First-principles data

| crystal | space group | case | method | result |
|---|---|---|---|---|
| MnAu$_4$Al$_2$ intermetallic | I4/mmm | substitutional Mg on the Mn site (Mg$_{\mathrm{Mn}}$), substituted fraction x = 1/4 | GGA-PBEsol | lattice parameter along the a axis 6.036 angstrom; unit-cell edge length c 6.573 angstrom; ⟨d$_{NN}$⟩ (dopant site, 12-fold coordination) 2.859 angstrom; lattice volume change on a per-atom basis 1.114 % |
| D022 NbPd3 | I4/mmm | Si substituting for Pd (site 1 of 2), 16.7% Si | r²SCAN | lattice parameter along the a axis 3.874 angstrom; unit-cell edge length c 8.074 angstrom; ⟨d$_{NN}$⟩ (dopant site, 12-fold coordination) 2.778 angstrom; lattice volume change on a per-atom basis -0.786 % |
| Ti$_2$NbMo$_3$N$_6$ (titanium niobium molybdenum nitride) | R3 | substitutional C on the N site (C$_{\mathrm{N}}$) (site 1 of 2), substituted fraction x = 1/24 | r²SCAN | lattice parameter along the a axis 4.968 angstrom; unit-cell edge length c 16.87 angstrom; ⟨d$_{NN}$⟩ (dopant site, 6-fold coordination) 2.168 angstrom; lattice volume change on a per-atom basis 0.266 % |
| PtPdGe$_4$ (platinum palladium germanide) | R-3m | - | r²SCAN | lattice parameter along the a axis 4.253 angstrom; unit-cell edge length c 20.82 angstrom |
| Cd6ZnSTe6 | P1 | Cu substituting for Cd (site 3 of 6), 1 in 12 | r²SCAN | lattice parameter along the a axis 4.438 angstrom; lattice parameter b 7.766 angstrom; unit-cell edge length c 13.57 angstrom; ⟨d$_{NN}$⟩ (dopant site, 4-fold coordination) 2.584 angstrom; lattice volume change on a per-atom basis -2.458 % |
| Zr$_2$Ir$_2$GaAl intermetallic | Amm2 | - | r²SCAN | lattice parameter along the a axis 6.142 angstrom; lattice parameter b 4.391 angstrom; unit-cell edge length c 7.588 angstrom; crystal density 10.77 g/cm³; mean nearest-neighbour distance 2.671 angstrom; average distance from Ir to its 11 nearest neighbors 2.864 angstrom |
| W$_6$AgRh$_{17}$ intermetallic | C2 | - | r²SCAN | lattice parameter along the a axis 10.31 angstrom; lattice parameter b 9.461 angstrom; unit-cell edge length c 7.015 angstrom |
| SrRh$_2$B$_2$ (strontium rhodium boride) | Fddd | substitutional Ta on the Sr site (Ta$_{\mathrm{Sr}}$), substituted fraction x = 1/8 | r²SCAN | lattice parameter along the a axis 6.091 angstrom; lattice parameter b 9.304 angstrom; unit-cell edge length c 10.44 angstrom; ⟨d$_{NN}$⟩ (dopant site, 24-fold coordination) 3.321 angstrom; lattice volume change on a per-atom basis -1.911 % |